DFT results

* Pt4Se in P-421c: MS-PBEl enthalpy of formation 0.19 eV per atom
* V5Pt7 in C2/m, monoclinic: PET-OMat-S (machine-learned potential) (remark: without LO-TO splitting) top zone-centre optical mode 264 cm-1
* Rb2PbF2I4 in I4/mmm, tetragonal, cell parameters taken from Cs2PbF2I4: HSE average distance from each atom to its closest neighbor 2.900 angstrom, mean Rb-site bond distance (CN = 12) 4.114 angstrom
* HfTi4W5 in P4/mmm, tetragonal: SevenNet-0 (machine-learned potential) lowest zone-center optical phonon frequency (negative if imaginary) 39.38 cm-1